{"compound": "Ir3V(0001) surface", "space_group": "#194", "system": "4.3-Å-thick slab", "method": "r2SCAN meta-GGA", "surface energy per unit area [J/m²]": 2.67}